Q: What does r2SCAN meta-GGA give for In8Ga3Sn4 (P-4m2)?
A: The imaginary dielectric function ε2 (interband only) at 0.5 eV is 311, the imaginary dielectric function ε2 (interband only) at 0.75 eV is 162, the imaginary dielectric function ε2 (interband only) at 1 eV is 90, the imaginary dielectric function ε2 (interband only) at 1.25 eV is 55, the imaginary dielectric function ε2 (interband only) at 1.5 eV is 37 and the imaginary dielectric function ε2 (interband only) at 2 eV is 20.

Task: estimate the r2SCAN meta-GGA result for In2Ta2NbSe6 (R32).
Answer: compression modulus 28 GPa

Q: What does r²SCAN+U give for Ca3Cr2O7 (Cmc2_1)?
A: The effective mass of electrons is 18.00 m_0.

Task: estimate the r²SCAN+rVV10 result for PtTe5 (Cmmm).
Answer: 5d-projected local density of states at the Fermi level per eV per platinum atom 0.21, 5s-projected local density of states at the Fermi level per eV per tellurium atom 0.014 and 5p-projected local density of states at the Fermi level per eV per tellurium atom 0.22

Q: What does r2SCAN meta-GGA give for La3Pd4Al4 (I-43m)?
A: The mean La Bader volume is 24.2 Å³, the mean Pd Bader volume is 31.8 Å³ and the mean Al Bader volume is 9.9 Å³.

Task: estimate the r²SCAN + spin-orbit coupling result for C15H15FN2O2 (P-1).
Answer: valence-band spin-splitting energy 0.00 meV, spin-splitting parameter α of the valence band 0.00 eV Å, spin splitting of the conduction band 0.00 meV and conduction-band spin-splitting constant α 0.00 eV Å

Q: What does r2SCAN meta-GGA give for HfTi3N4 (Pm-3m)?
A: The compression modulus is 288 GPa.

Q: What does r2SCAN meta-GGA give for ScCo4Ge6 (I-42m)?
A: The CIE 1976 lightness is 76, the colour parameter a* is -2, the b* is 1 and the CIELAB chroma C* is 2.

Task: estimate the r²SCAN shifted to the HSE06 gap + spin-orbit coupling result for FrY3F10 (Fm-3m).
Answer: zero-frequency electronic refractive index 1.57, electronic part of the relative permittivity (εel) 2.46, refractive index at 589 nm 1.58, reciprocal dispersive power 93, direct absorption onset at α = 1 μm⁻¹ 8.69 eV and calculated absorption threshold measured from the band-gap energy 0.09 eV

Q: What does r2SCAN meta-GGA give for ZrTaSn (P4/nmm)?
A: The ΔEf is -0.38 eV atom⁻¹.

Task: estimate the HSE06 hybrid DFT result for Rb2HgNiF6 (Fm-3m).
Answer: calculated electronic band gap 3.52 eV

Task: estimate the r2SCAN meta-GGA result for Eu4MgTi3O12 (P-1).
Answer: mean atomic volume 11.8 Å³ per atom

Q: What does r2SCAN meta-GGA give for CaLa2MgRu (P4/mmm)?
A: The density of states at the Fermi level is 0.73 per eV per atom.

Q: What does r2SCAN meta-GGA give for CrRh6Ir (P4/mmm)?
A: The mean atomic volume is 13.7 Å³ per atom.

Q: What does r²SCAN+rVV10 give for KNa2SbBr6 (R3)?
A: The DOS-weighted average of E − E_VBM over occupied Br 4p states is -1.60 eV.

Q: What does r2SCAN meta-GGA give for TiWMn2 (P4/mmm)?
A: The 3d-projected local density of states at the Fermi level per eV per titanium atom is 0.14, the 5d-projected local density of states at the Fermi level per eV per tungsten atom is 0.14 and the 3d-projected local density of states at the Fermi level per eV per manganese atom is 0.21.